Simulation summary

r²SCAN+rVV10 predicts that the reaction Ge-Se + HF → Ge-F + H-Se of one molecule with one Ge-Se bond in GeSe2 in the amorphous state (at one 2.44 Å bond picked for a low transition state, with the attacked Ge bonded to 2 Se, and the leaving Se to 2 Ge at an angle of 94° to the bond, at the transition state) (remark: a learned potential made the glass; the attacked bond doesn't fully break) has a Bader charge of the attacked Ge of 0.93 e, a Bader charge of the leaving Se of -0.41 e, a Bader charge of the molecule's F of -0.73 e and a Bader charge of the transferred H of 0.34 e.